compound  symmetry  system  experiment  theory  remark  result
hexagonal lanthanum sesquioxide  -  oxygen-site carbon, lattice site of multiplicity 1 and Wyckoff letter a, bonded to 6 La and 6 O, bond lengths averaging 2.94 Å  -  r2SCAN with HSE06 band edges  r2SCAN misplaces the host's 4f levels; the host's gap may be too narrow  transition level above valence band (+4/+2) 2.39 eV; transition level below conduction band (+4/+2) 2.89 eV; transition level above valence band (+2/0) 2.84 eV; transition level below conduction band (+2/0) 2.45 eV; transition level above valence band (0/-1) 2.99 eV; transition level below conduction band (0/-1) 2.29 eV
alpha-quartz silicon(IV) oxide  -  silicon-site iridium, total magnetization (μB): 0 for q = +1, 1 for q = 0, metastable minimum for q = 0  -  HSE  -  transition level above valence band (+1/0) 2.51 eV; transition level below conduction band (+1/0) 5.31 eV
interstitial Li in amorphous Al2SiO5  -  mean of per-cell minimum-energy sites  -  PBEsol on r2SCAN geometries  not checked against measurements; a learned potential made the glass; charge or spin leaves the guest in some cells  transition level above valence band (+1/0) 3.85 eV
cubic yttrium sesquioxide  Ia-3  yttrium-site tantalum, Wyckoff position 24d, coordinated by 6 O at an average distance of 2.28 Å  -  HSE  spin-orbit coupling matters here, and is left out; less sure for a partly filled d or f shell; the carriers may be the host's own; a charge may not be stable; the host's gap may be too narrow  transition level above valence band (0/-1) 5.20 eV; transition level below conduction band (0/-1) 0.46 eV
diamond cubic Si  Fd-3m  K on Si's site  Si (Fd-3m): defect level below the conduction band = 0.26 eV (for K, donor), defect level below the conduction band = 0.77 eV (for K, donor)  DD-RSH-CAM  -  transition level above valence band (+1/0) 0.48 eV; transition level below conduction band (+1/0) 0.60 eV
Cl on an outer site of N in free-standing monolayer MoSi2N4  -  -  -  r2SCAN+rVV10  such values missed their lab check  transition level above valence band (0/-1) 1.43 eV; transition level below conduction band (0/-1) 0.47 eV; transition level relative to the vacuum level (0/-1) -4.04 eV
β-trisilicon tetranitride  -  complex formed by silicon-site germanium and a nitrogen vacancy, at the N site with 3 Si neighbors (average distance 1.74 Å), spin moment 0 μB in the -1 charge state and 1 μB in the -2 charge state, with the -1 charge state in a metastable structure  -  HSE  -  transition level above valence band (-1/-2) 4.70 eV; transition level below conduction band (-1/-2) 1.06 eV
2H-tungsten(IV) selenide  -  tungsten-site palladium  -  DD-RSH-CAM  less sure for a partly filled d or f shell  transition level above valence band (+1/0) 0.23 eV; transition level below conduction band (+1/0) 1.28 eV; transition level above valence band (0/-1) 0.74 eV; transition level below conduction band (0/-1) 0.77 eV
an extra Zn atom in amorphous Al2O3  -  mean over cells' lowest sites  -  HSE06 on r2SCAN geometries  not checked against measurements; a learned potential made the glass  transition level above valence band (+2/0) 3.71 eV
cuprite red copper oxide  -  interstitial titanium atom  -  HSE  a lower state may be missing; spin-orbit coupling matters here, and is left out; less sure for a partly filled d or f shell; this method missed its lab check  transition level above valence band (+3/+2) 0.70 eV; transition level below conduction band (+3/+2) 1.33 eV
monoclinic HfO2  P21/c  interstitial Au  -  r2SCAN with HSE06 band edges  a lower state may be missing; spin-orbit coupling matters here, and is left out; less sure for a partly filled d or f shell; the carriers may be the host's own; the host's gap may be too narrow  transition level above valence band (+1/-1) 3.67 eV; transition level below conduction band (+1/-1) 2.01 eV
monoclinic GaAl7N8  Cm  gallium-site silicon, ordered alloy  -  HSE06 + a hydrogenic model with r2SCAN's band mass  the host's gap may be too narrow; this method missed its lab check  transition level above valence band (+1/0) 5.17 eV; transition level below conduction band (+1/0) 0.06 eV